Calculated properties

When FeSnSbO6 (No. 102) is calculated with r2SCAN+U, the minimum antimony–oxygen bond distance d_min is 1.98 angstrom, the minimum iron–oxygen bond distance d_min is 2.02 angstrom and the minimum tin–oxygen bond distance d_min is 2.05 angstrom.
When V2O(PO4) (I41/amd) is calculated with r2SCAN+U, the minimum phosphorus–oxygen bond distance d_min is 1.53 angstrom and the minimum vanadium–oxygen bond distance d_min is 2.05 angstrom.
We ran r2SCAN+U on Ca2TaMoO6 (No. 12) and found that its minimum tantalum–oxygen bond distance d_min is 1.98 angstrom, its minimum molybdenum–oxygen bond distance d_min is 2.10 angstrom and its minimum calcium–oxygen bond distance d_min is 2.32 angstrom.
When lutetium(III) oxide (Lu2O3) (No. 167) is calculated with r2SCAN, the minimum lutetium–oxygen bond distance d_min is 2.18 angstrom.
When PbSb2Te4 (No. 166) is calculated with r2SCAN+rVV10, the minimum antimony–tellurium bond distance d_min is 3.01 angstrom and the minimum lead–tellurium bond distance d_min is 3.21 angstrom.
When HPC-bismuth trioxide is calculated with r2SCAN, the minimum bismuth–oxygen bond distance d_min is 2.13 angstrom.
When trilithium niobate (Li3NbO4) (No. 31) is calculated with r2SCAN, the minimum niobium–oxygen bond distance d_min is 1.85 angstrom and the minimum lithium–oxygen bond distance d_min is 1.95 angstrom.
When melilite-type Pr2Be2GeO7 is calculated with r2SCAN, the minimum beryllium–oxygen bond distance d_min is 1.57 angstrom, the minimum germanium–oxygen bond distance d_min is 1.75 angstrom and the minimum praseodymium–oxygen bond distance d_min is 2.39 angstrom.
We ran r2SCAN on Fe2Co3Ge (No. 164) and found that its minimum iron–cobalt bond distance d_min is 2.45 angstrom and its minimum cobalt–germanium bond distance d_min is 2.48 angstrom.
When ScInO3 (No. 148) is calculated with r2SCAN, the minimum scandium–oxygen bond distance d_min is 2.07 angstrom and the minimum indium–oxygen bond distance d_min is 2.13 angstrom.
When MoO3 (Pna21) is calculated with r2SCAN, the minimum molybdenum–oxygen bond distance d_min is 1.73 angstrom.
When Ca2BiMnO6 (No. 36) is calculated with r2SCAN+U, the minimum manganese–oxygen bond distance d_min is 1.69 angstrom, the minimum bismuth–oxygen bond distance d_min is 2.20 angstrom and the minimum calcium–oxygen bond distance d_min is 2.28 angstrom.
When BiInSe2 (C2/m) is calculated with r2SCAN+rVV10, the minimum indium–selenium bond distance d_min is 2.69 angstrom and the minimum bismuth–selenium bond distance d_min is 2.80 angstrom.
When RbVBr3 (No. 194) is calculated with r2SCAN+U+rVV10, the minimum vanadium–bromine bond distance d_min is 2.63 angstrom and the minimum rubidium–bromine bond distance d_min is 3.69 angstrom.
We ran r2SCAN on InAlO3 (No. 194) and found that its minimum aluminum–oxygen bond distance d_min is 1.88 angstrom and its minimum indium–oxygen bond distance d_min is 2.17 angstrom.
When CsSmCdSe3 (No. 63) is calculated with r2SCAN+rVV10, the minimum cadmium–selenium bond distance d_min is 2.60 angstrom, the minimum samarium–selenium bond distance d_min is 2.95 angstrom and the minimum cesium–selenium bond distance d_min is 3.60 angstrom.
When BaV10O15 (No. 64) is calculated with r2SCAN+U, the minimum vanadium–oxygen bond distance d_min is 1.94 angstrom and the minimum barium–oxygen bond distance d_min is 2.84 angstrom.
We ran r2SCAN+U on SrCu3Mn4O12 (Im-3) and found that its minimum manganese–oxygen bond distance d_min is 1.92 angstrom, its minimum copper–oxygen bond distance d_min is 1.94 angstrom and its minimum strontium–oxygen bond distance d_min is 2.58 angstrom.
We ran r2SCAN+rVV10 on Cs2Hg3Ge2S8 (No. 2) and found that its minimum germanium–sulfur bond distance d_min is 2.22 angstrom, its minimum mercury–sulfur bond distance d_min is 2.35 angstrom and its minimum cesium–sulfur bond distance d_min is 3.54 angstrom.
When CaYO2(O2) (Cm) is calculated with r2SCAN, the shortest O–O bond length is 1.33 angstrom, the minimum yttrium–oxygen bond distance d_min is 2.15 angstrom and the minimum calcium–oxygen bond distance d_min is 2.26 angstrom.
We ran r2SCAN on LaRhAs (I41md) and found that its minimum rhodium–arsenic bond distance d_min is 2.46 angstrom and its minimum lanthanum–arsenic bond distance d_min is 3.21 angstrom.
We ran r2SCAN on silver zinc phosphate (AgZnPO4) (No. 14) and found that its minimum phosphorus–oxygen bond distance d_min is 1.53 angstrom, its minimum zinc–oxygen bond distance d_min is 1.94 angstrom and its minimum silver–oxygen bond distance d_min is 2.29 angstrom.
We ran r2SCAN+U on CaMoO3 (No. 14) and found that its minimum molybdenum–oxygen bond distance d_min is 2.00 angstrom and its minimum calcium–oxygen bond distance d_min is 2.34 angstrom.
We ran r2SCAN on B20 RuGe and found that its minimum ruthenium–germanium bond distance d_min is 2.45 angstrom.
We ran r2SCAN on rorisite (calcium chloride fluoride) (No. 129) and found that its minimum calcium–fluorine bond distance d_min is 2.35 angstrom and its minimum calcium–chlorine bond distance d_min is 2.95 angstrom.
When Sm2O2(CN2) (No. 164) is calculated with r2SCAN, the minimum carbon–nitrogen bond distance d_min is 1.23 angstrom and the minimum samarium–oxygen bond distance d_min is 2.30 angstrom.
When Al2Sn2S5 (Pna21) is calculated with r2SCAN, the minimum aluminum–sulfur bond distance d_min is 2.23 angstrom and the minimum tin–sulfur bond distance d_min is 2.63 angstrom.
We ran r2SCAN on YbVO4 (I41/amd) and found that its minimum vanadium–oxygen bond distance d_min is 1.71 angstrom and its minimum ytterbium–oxygen bond distance d_min is 2.26 angstrom.
When MnAl2Se2S2 (No. 5) is calculated with r2SCAN, the minimum aluminum–sulfur bond distance d_min is 2.27 angstrom, the minimum aluminum–selenium bond distance d_min is 2.39 angstrom and the minimum manganese–sulfur bond distance d_min is 2.43 angstrom.
When BiGe5Te4 (No. 139) is calculated with r2SCAN+rVV10, the minimum bismuth–germanium bond distance d_min is 2.95 angstrom and the minimum germanium–tellurium bond distance d_min is 2.95 angstrom.
When Zn2Ga2O5 (No. 160) is calculated with r2SCAN, the minimum gallium–oxygen bond distance d_min is 1.83 angstrom and the minimum zinc–oxygen bond distance d_min is 1.96 angstrom.
When BaGdFe2O5 (No. 51) is calculated with r2SCAN+U, the minimum iron–oxygen bond distance d_min is 1.89 angstrom, the minimum gadolinium–oxygen bond distance d_min is 2.42 angstrom and the minimum barium–oxygen bond distance d_min is 2.80 angstrom.